At the r²SCAN+rVV10 on rescaled rev-vdW-DF2 geometries level, subsurface B interstitial in Nb(110) (1.6 B nm⁻², minimum-energy site for 2.15 Å ≤ depth ≤ 4.3 Å) (remark: the same calculation in rev-vdW-DF2 missed its lab check on pure metals) shows an absorption energy of B relative to BH₃(g) − 3/2 H₂(g) (negative = exothermic) of -0.99 eV and an energy relative to the B adatom of -0.05 eV.

At the rev-vdW-DF2 level, the band of the torsion of CH3 bonded to C (mixed with the motion of the slab's own bonds; one mode per cell) at the reacting site after the step Si-H* + Hf(NEtMe)4 → Si-Hf(NEtMe)3* + HNEtMe on hydrogen-covered (100) face of Si₀.₅Ge₀.₅ (2×1 phase, one H bound to each dimer atom) (in-plane cell area of 1.2 nm²) (remark: one random arrangement of the alloy; the product may have lower forms; less sure, as it couples to atoms that were held) shows a harmonic normal-mode frequency of 301 cm-1.

According to optB88-vdW//rev-vdW-DF2, CoCl₂(ad) → CoCl(ad) + Cl(ad) on Al/Co-terminated CoAl(110) precovered with C₂H₅ at 5.5 × 10¹⁴ cm⁻² (in-plane cell area 0.91 nm²) (remark: the same calculation in rev-vdW-DF2 missed its lab check on clean surfaces' barriers; the saddle has no imaginary mode on a rigid slab; the layer rearranges into a higher form than its reference, and a lower one may exist; the search may have missed a lower arrangement of the layer) has an energy of the activated complex relative to the reactant in the gas phase of -1.86 eV.

According to r²SCAN+rVV10, acetylacetone (enol) adsorbed on α-quartz SiO2(10-10) with 7.6 vicinal silanols per nm² (molecular adsorbate, areal density 0.76 nm⁻²) (remark: this method missed its lab check) has an Ead (negative values indicate attraction to the surface) of -0.82 eV.

According to r²SCAN+rVV10, P42/nmc-phase HfO₂ whose cation sites are 6.25% Mg and whose O sites are 3.12% vacant, the vacancies compensating the dopant (epitaxially strained to the (111) plane of the polar phase at -2% biaxial strain, in its own lowest-energy orientation, single Hf₃₀Mg₂O₆₂ SQS) (remark: the tetragonal cell is distorted, and is tetragonal only on average) has an average Born effective charge of Mg of 2.29 e, an average Born effective charge of Hf of 5.11 e and an average Born effective charge of O of -2.55 e.

According to rev-vdW-DF2, the band of the bend of OH bonded to Ga and In (mixed with the bend of OH bonded to two Zn; the 3rd highest in wavenumber of 4 such; one mode per cell) at the reacting site before the step O-H* + O-WF5* → (O)2WF4* + HF (earlier: WF6 binds at O-H and loses F as HF) on amorphous InGaZnO₄ surface model (OH coverage = 6.9 nm⁻²) (in-plane cell area of 1.2 nm²) (remark: such values missed their lab check in r2SCAN+rVV10; one small patch, and a learned potential made the glass) has a harmonic normal-mode frequency of 856 cm-1.

According to hybrid DFT (HSE06), O vacancy with added H near the amorphous HfO₂/amorphous Al₂O₃ interface (5.0 Å from interface 1 on the amorphous Al₂O₃ side) (remark: one site in one model; the passivant doesn't stay bonded at the defect; includes a wider rearrangement of the stack; an unsure charge correction; its depth differs with its charge; this method missed its lab check) has a defect level (+3/+1) above EV of a-HfO₂ of 3.24 eV.

At the r²SCAN+rVV10 level, a free-standing Hf₀.₅Zr₀.₅O₂ slab (parent phase: monoclinic P21/c, orientation: (1̄11), cation layers: 6) (Hf and Zr in alternate planes, bare, doped with 1 Mg for Hf and 1 O vacancy per 44 Å² cell, dopants in the middle layers) (remark: not checked against measurements) shows a site-averaged magnesium effective coordination number of 5.8, an average bond length around magnesium of 2.126 Å, an average Bader effective charge of Mg of 1.70 e, a distance from the O vacancy to the nearest Mg atom of 2.21 Å and an avg. bond-vector change (far from dopants) of 0.04 Å.